* α-cristobalite SiO2(101) surface with 4.9 single silanol groups per nm², surface O atom (bonded to H and Si, and to Hf of the adsorbate; donating an H bond to O; level with the adsorbate-free surface's top heavy atom) beside the adsorbed product of the step O-HfCl3* + H2Se → O-HfCl2(SeH)* + HCl (earlier: HfCl4 binds at O-H and loses Cl as HCl), coverage 0.61 per nm²: PBEsol ΔSCF on r2SCAN+rVV10 geometries (remark: its lab check passed, but had no case like this; the product may have lower forms) oxygen 1s ionisation energy referred to the adsorbate-free surface's vacuum level after calibration against a single measured line 539.31 eV, O 1s CLS relative to the substrate component 1.37 eV
* interstitial H in amorphous InGaZnO4, Fermi level at the conduction band minimum, against ½H2: DD-PBE0 (remark: a learned potential made the glass; not checked against measurements; some of its traps are shallow in r2SCAN, and may ionise in a larger cell) standard deviation of the defect formation energy across sites (q = -1) 0.37 eV
* WC-type molybdenum monocarbide, r2SCAN structure: HSE06 G/A (ballistic) across (0001) 0.291 ×10¹⁵ S/m², G/A (ballistic) across (10-10) 0.380 ×10¹⁵ S/m², G/A (ballistic) across (11-20) 0.382 ×10¹⁵ S/m², G/A (ballistic) across (10-11) 0.381 ×10¹⁵ S/m²
* gas-phase reaction SiMe3F → SiMe2F + Me: PBE0-D3(BJ) bond dissociation enthalpy at 298 K 384.0 kJ/mol, ΔS of reaction at T = 298 K and p = 1 bar 172 J/(mol K)
* reaction of Ir(CH2CHCH2)3 vapor with 9 equiv of O2 gas yielding solid iridium, 9 equiv of CO2 gas and 15/2 equiv of H2 gas: ωB97M(2) with measured sublimation enthalpies (remark: the same calculation in ωB97M-V missed its lab check) change in enthalpy on reaction, ΔH, at 298 K -37.83 eV
* Ru–H bond cleavage in adsorbed RuH, leaving Ru* and H*, on RuAl(100) with Al termination: harmonic transition-state theory on optB88-vdW//rev-vdW-DF2 (remark: the same calculation in rev-vdW-DF2 missed its lab check on barriers) log10 of the forward rate coefficient in s⁻¹ at 200 °C 5.0, log10 of the forward rate coefficient in s⁻¹ at 300 °C 6.3, log10 of the forward rate coefficient in s⁻¹ at 400 °C 7.3, log10 kb (s⁻¹ per site, unit coverages) at 300 °C 8.0
* Si(100)-(2×1) surface with all dimers doubly occupied by Cl (one per dimer atom), one impact of a neutral 50 eV Ar atom, incident at 55° from the normal, on a line that passes 1.76 Å from Cl 1.9 Å above the top and 0.50 Å from Cl 1.9 Å above the top, slab at 0 K, at the moment of the greatest force on the projectile: r2SCAN molecular dynamics (remark: one trajectory, not a mean) instantaneous force on the projectile 53.1 eV/Å, nearest-neighbour projectile–Cl separation dNN 1.43 Å, signed depth of the projectile from the uppermost host atom (positive downward) -2.76 Å, kinetic energy carried by the projectile 15.08 eV
* N2O adsorbed on Mo(110)-(2×1)-O with 0.5 ML O in threefold hollows, coverage 0.89 per nm², intact: r2SCAN+rVV10 (remark: at best metastable, as a reacted form is lower in r2SCAN+rVV10) shortest bond length between an N atom of the adsorbate and an Mo atom of the surface 2.05 Å, shortest bond length between an O atom of the adsorbate and an Mo atom of the surface 2.15 Å, largest N-N bond length change upon adsorption 0.206 Å, largest change in d(N–O) from the free to the adsorbed molecule 0.133 Å
* Ge(SiH3)3⁻ + SiH3 channel of dissociative attachment to Ge(SiH3)4 in the gas phase: B2GP-PLYP-D3(BJ)//ωB97X-D3(BJ) (remark: not checked against measurements) thermodynamic threshold energy at 0 K 0.55 eV
* monoclinic (P21/c) HfO2 with Y on 6.25% of the cation sites, Sc on 6.25% of the cation sites and compensating vacancies on 3.12% of the O sites, stress-free, one quasi-random Hf28Y2Sc2O62 cell: r2SCAN+rVV10 (remark: not checked against measurements) mean high-frequency relative permittivity 4.46
* the reaction chain-C6* → CCCC* + C2* on Ru(10-15), chain-C6: a chain of bare carbon atoms: RPBE//rev-vdW-DF2 reaction barrier measured from the adsorbed reactant 0.95 eV
* wurtzite-type Al0.67Sc0.33N with lutetium substituted on 16.7% of the cation sites, stress-free, one quasi-random Al24Sc16Lu8N48 cell, single domain: LDA (remark: not checked against measurements) elastic stiffness C11 274 GPa, elastic stiffness C12 169 GPa, elastic stiffness C13 142 GPa, elastic stiffness C33 135 GPa, elastic stiffness C44 110 GPa
* cubic IrAl (Pm-3m), anti-site disordering, long-range order parameter 0.91, where 1 is ordered and 0 random: PBEsol (remark: a cell changed shape, which a film might not allow) crystallographic density Dx 13.4 g/cm^3, volumetric strain with respect to the ideal crystal with an equal number of sites (error bar of at least 0.5 percentage points) 1.3 %
* gas-phase dissociative ionization e⁻ + TiMeF3 → TiMeF2⁺ + F + 2 e⁻: PBE0-D3(BJ)//ωB97X-D3(BJ) (remark: not checked against measurements) thermodynamic threshold energy at 0 K 14.23 eV
* Rh self-diffusion along the coincidence interface of Rh(111) with N-terminated TiN(111), matched at 16:13 surface cells, rotated by 13.9°, TiN strained by -0.4% and -0.4%: RPBE (remark: the same calculation in r2SCAN missed its lab check; an idealized interface) Rh vacancy migration energy along [-101] 1.24 eV, Rh vacancy migration energy along [1-21] 1.24 eV, Rh self-interstitial migration energy along [-101] 1.41 eV, Rh self-interstitial migration energy along [1-21] 1.41 eV
* Sn at the Cu/TiN coincidence phase boundary with (111) planes facing each other and Ti-terminated TiN, one solute atom per 0.66 nm², matched at 4:3 surface cells, rotated by 30°, TiN strained by -2.4% and -2.4%: PBEsol (remark: not checked against measurements; an idealized interface, with no sites tried inside the TiN) solute binding energy at the most stable site relative to a substitutional site in bulk Cu, negative if bound -0.38 eV
* gas-phase dissociation Ge(CH2tBu)Cl3⁺ → GeCl3⁺ + CH2tBu: ωB97M-V//ωB97X-D3(BJ) (remark: not checked against measurements; the ion is at best metastable) fragmentation energy at 0 K 1.91 eV
* Si–F bond cleavage in SiF3-F by NH3 in aqueous solution, 3 further explicit waters, etchant at 1 mol/L, associative path: ωB97M-V/SMD//B3LYP-D4 (remark: this method missed its lab check; no saddle was found, so a constrained structure stands in for it; in ωB97M-V/SMD it lies below a neighboring minimum, so is no barrier from that side) Gibbs activation energy ΔG‡ of TS1 measured from the separate reactants (2 H transfers with formation of the Si-O bond, 25 °C) 30.8 kJ/mol
* atom of nitrogen bound to the Si-terminated (112) face of tetragonal MoSi2 already covered with 16.9 extra silicon atoms per square nanometer, 1.24 nm² cell: rev-vdW-DF2 (remark: the surface itself rearranges; the layer rearranges into a lower form than its reference; the layer has a lower arrangement that the search missed) total net Bader charge summed over the adsorbate atoms -2.18 e, change in surface work function after adsorption 0.05 eV, maximum harmonic vibrational wavenumber of the adsorbate 557 cm^-1
* gaseous SiMe2(iBu), name: isobutyldimethylsilicon: r2SCAN-D4//ωB97X-D3(BJ) (remark: not checked against measurements) vertical ionization potential 7.11 eV, adiabatic ionisation energy 6.02 eV, E(neutral) − E(anion) with both at the neutral equilibrium geometry 0.18 eV, negative-ion vertical detachment energy 1.31 eV
* silicon-germanium bond oxidation by an aqueous etchant of H2O2 plus HCl in the SiH2(GeH3)-GeH3 cluster used to model SiGe, 3 further explicit waters, etchant at 1 mol/L, its parts already together, one-step oxidation: B3LYP-D4/C-PCM (remark: this method missed its lab check; ωB97M-V's barriers for Ge and SiGe are far above those from measured etch rates) Gibbs energy change at 25 °C on going from the structure at the foot of the ωB97M-V barrier to the one at its top 118.6 kJ/mol
* interstitial F in amorphous Ga-Zn oxide (Ga:Zn = 1:5), at a site where it rests at charge -1 as a fluoride ion, with F bonded to Zn at 2.09 Å, Zn at 2.20 Å, Zn at 2.31 Å, Zn at 2.42 Å, Fermi level at the conduction band minimum, against ½F2: DD-PBE0 (remark: a learned potential made the glass; not checked against measurements; one site in one model) ΔEf (charge -1) -4.15 eV
* L10 TiGa: PBEsol + Boltzmann transport with electron-phonon scattering (remark: the same calculation in r2SCAN missed its lab check on Hall coefficients for a constant mean free path) ordinary low-field Hall coefficient RH for B ∥ a at 295 K (negative for electrons) -0.377 ×10⁻¹⁰ m³/C, ordinary weak-field Hall coefficient at 295 K with the field along the c axis (negative for electron-like carriers) -0.415 ×10⁻¹⁰ m³/C, ordinary Hall coefficient R0 in the weak-field limit at 295 K, averaged over directions (negative for electron-like carriers) -0.390 ×10⁻¹⁰ m³/C, lattice-scattering-limited Hall mobility at 295 K based on averages over directions 2.6 cm²/(V s)
* Si0.5Ge0.5(100)-(2×1), with one H on each dimer atom, reaction Si-H* + SiMe3(NMe2) → Si-SiMe3* + HNMe2 (SiMe3(NMe2) = (dimethylamino)trimethylsilane), 1.22 nm² cell, gas at 10 Pa: transition-state theory on ωB97M-V//r2SCAN+rVV10 (remark: r2SCAN+rVV10 missed its lab check on sticking probabilities; one random arrangement of the alloy; with estimated vibrations) log10 of the rate constant from the adsorbed state in s⁻¹ at 250 °C -2.7